According to PBEsol, La2TiGaO6 (P4/mmm) (at 10 GPa) (remark: doubtful) has an electronic density of states at the Fermi level N(E_F) of 0.353 states/eV per atom and a spin polarization near E_F of 48.46 %. At the TPSS level, PbSiGe2 (P3m1) (at 6 GPa) shows an electronic density of states at the Fermi level N(E_F) of 0.209 states/eV per atom and an avg. Fermi velocity v_F of 4.712 10⁵ m/s. According to PBEsol, Si4Ge3C (P-43m) (-1% uniaxial strain along [111]) has an electronic density of states at the Fermi level N(E_F) of 0.057 states/eV per atom. At the PBE level, CuFe7C2 (P4/mmm) (-1.5% biaxial strain in the (001) plane) shows an electronic density of states at the Fermi level N(E_F) of 0.551 states/eV per atom, a spin polarization near E_F of -27.30 % and a largest atomic spin magnetic moment of 2.901 Bohr magnetons. At the PBE level, NiAs-type PtSn shows an electronic density of states at the Fermi level N(E_F) of 0.385 states/eV per atom and an avg. Fermi velocity v_F of 9.456 10⁵ m/s. According to PBE, Hf2ZrSe6 (Immm) has an electronic density of states at the Fermi level N(E_F) of 0.266 states/eV per atom. According to optB88-vdW, HfTa3C4 (Pmmm) (remark: doubtful: the k-mesh, or the interpolation on it, may be too coarse) has an electronic density of states at the Fermi level N(E_F) of 0.336 states/eV per atom. According to PBEsol, Zr4In2BO (P-3m1) has an electronic density of states at the Fermi level N(E_F) of 0.466 states/eV per atom. According to PBEsol, TiNbS4 (Cmmm) has an electronic density of states at the Fermi level N(E_F) of 0.485 states/eV per atom. At the LAK level, marcasite-type cobalt ditelluride shows an electronic density of states at the Fermi level N(E_F) of 1.072 states/eV per atom. According to r2SCAN, Fe5Co2Ni3 (P4/mmm) has an electronic density of states at the Fermi level N(E_F) of 0.818 states/eV per atom, a spin polarization near E_F of -65.16 % and a largest atomic spin magnetic moment of 2.993 Bohr magnetons. At the PBEsol level, TaWGe2Si2 (Cm) shows an electronic density of states at the Fermi level N(E_F) of 0.247 states/eV per atom.